Compound & System & Functional & Remark & Vibrational frequency in the harmonic approximation [cm-1] \\
\hline
hydroxylated (101) face of α-cristobalite SiO$_2$ with 4.9 OH nm⁻² present as single silanols & gain peak (mostly the O-H stretch of OH bonded to Si) in the infrared difference spectrum (after less before, reacting groups only, field normal to the surface, 20 cm-1 line width) of the step O-H* + SiMe3(NMe2) → O-SiMe3* + HNMe2, cell covering 1.6 square nanometres & r²SCAN+rVV10 & such values missed their lab check in r2SCAN+rVV10; the product may have lower forms & 3817 \\